AlN, zirconium-vacancy pair (Zr_Al–V_Al), in the lowest-lying minimum on its diffusion path / PBEsol (remark: a rival form or path lies close; not checked against measurements) / relaxation volume of the defect with charge -2, electron chemical potential at the VBM: 9.5 Å3 / relaxation volume ΔV_rel of the -2 charge state, Fermi energy at the conduction band edge: -3.7 Å3
zinc-blende SiGe [F-43m], interstitial Co, an ordered alloy, in its lowest form at each charge / DD-r2SCAN (remark: the spin is unsure; not checked against measurements) / Ω_rel at q = 0: 4.8 Å3 / dE_f/dε for biaxial strain in the (001) plane, tension positive, q = 0: -34 meV/% / dE_f/dε (uniaxial stress ∥ [110], tensile ε > 0, q = 0): -16 meV/%